With r²SCAN, we obtain for cubic C (Fd-3m) (compressed along the [100] axis, cell otherwise free to relax) a ΔV/V0 at a compressive strain of 12% of -8.2 %, a ΔV/V0 at a compressive strain of 14% of -9.3 %, a ΔV/V0 at a compressive strain of 16% of -10.3 %, a ΔV/V0 at a compressive strain of 18% of -11.0 %, a ΔV/V0 at a compressive strain of 20% of -11.6 % and a ΔV/V0 at a compressive strain of 22% of -12.1 %. With r²SCAN, we obtain for cubic Ta (Im-3m) (compressed along the [100] axis, cell otherwise free to relax) a ΔV/V0 at a compressive strain of 0.8% of -0.2 %, a ΔV/V0 at a compressive strain of 2% of -0.5 %, a ΔV/V0 at a compressive strain of 4% of -0.9 %, a ΔV/V0 at a compressive strain of 5% of -1.0 %, a ΔV/V0 at a compressive strain of 5.5% of -0.9 % and a ΔV/V0 at a compressive strain of 6% of -0.9 %. With r²SCAN, we obtain for an ordered alloy with C on 1 of 32 Si sites in Si (Fd-3m) (neutral Si31C cell of symmetry I-43m, in shear on (111) along [11-2], other stresses relaxed) a volume strain εV under 1.4% applied shear strain of 0.0 %, a volume strain εV under 3.5% applied shear strain of 0.0 %, a volume strain εV under 7% applied shear strain of -0.1 %, a volume strain εV under 10.5% applied shear strain of -0.3 %, a volume strain εV under 14% applied shear strain of -0.6 % and a volume strain εV under 17.5% applied shear strain of -1.1 %. Calculations on trigonal SiO2 (P3121) (α-quartz type, equibiaxial tensile strain in the (10-10) plane, relaxed along the plane normal) with r²SCAN yield a volume strain εV at 6.2% in-plane biaxial strain of 12.0 %, a volume strain εV at 6.5% in-plane biaxial strain of 12.2 %, a volume strain εV at 7% in-plane biaxial strain of 12.7 %, a volume strain εV at 8% in-plane biaxial strain of 13.6 %, a volume strain εV at 10% in-plane biaxial strain of 15.4 % and a volume strain εV at 12% in-plane biaxial strain of 17.1 %.